AlGeO3 (space group P-31m, No. 162)
functional: r2SCAN0
magnetic moment: 0.00 μB per atom

Cu2Ta3NbO11 (space group C2/c, No. 15)
functional: r2SCAN+U
magnetic moment: 0.00 μB per atom

3R-tantalum disulfide
functional: vdW-DF-cx
magnetic moment: 0.00 μB per atom

MgCoMo4O8 (space group F-43m)
functional: r²SCAN
magnetic moment: 0.00 μB per atom

SrCoN (space group P4/mmm, No. 123)
functional: r²SCAN
magnetic moment: 0.00 μB per atom

tungsten dioxide (space group I4/m, No. 87)
functional: HSE06
magnetic moment: 0.00 μB per atom

yttrium tungstate (space group C2/c, No. 15)
functional: r2SCAN0
magnetic moment: 0.00 μB per atom

VMo2 (space group P-3m1, No. 164)
functional: r²SCAN
magnetic moment: 0.00 μB per atom

Ag2MgGeTe4 (space group I-4, No. 82)
functional: HSE06+D3
magnetic moment: 0.00 μB per atom

Ca2PtO4 (space group P-62m, No. 189)
functional: r²SCAN
magnetic moment: 0.00 μB per atom

TiWAs2 (space group P-6m2, No. 187)
functional: PBEsol
magnetic moment: 0.00 μB per atom

Si11As4 (space group F-43m, No. 216)
functional: r²SCAN
magnetic moment: 0.00 μB per atom

scheelite lutetium orthovanadate
functional: r2SCAN+U
magnetic moment: 0.00 μB per atom

NiIr2 (space group Pnma)
functional: r²SCAN
magnetic moment: 0.38 μB per atom

scheelite-type CaZnF4
functional: r²SCAN
magnetic moment: 0.00 μB per atom

Ti2Po3O10 (space group P-1)
functional: HSE06
magnetic moment: 0.00 μB per atom

MgCoGe (space group P4/nmm, No. 129)
functional: r²SCAN
remark: the magnetic order is undecided
magnetic moment: 0.00 μB per atom

Li3Pt4Ge (space group I4/mmm, No. 139)
functional: r²SCAN
magnetic moment: 0.00 μB per atom

Ca4Sc2Pb2CO (space group P4/mmm, No. 123)
functional: r²SCAN
magnetic moment: 0.00 μB per atom

Sn3TeS5 (space group I212121, No. 24)
functional: r2SCAN+rVV10
magnetic moment: 0.00 μB per atom

KIrAs (space group P4/nmm, No. 129)
functional: r²SCAN
magnetic moment: 0.00 μB per atom

gallium borate (space group Cmcm, No. 63)
functional: r²SCAN
magnetic moment: 0.00 μB per atom

Mn3As (space group Cmcm)
functional: r²SCAN
magnetic moment: 0.00 μB per atom

PbTi3O7 (space group C2, No. 5)
functional: r²SCAN
magnetic moment: 0.00 μB per atom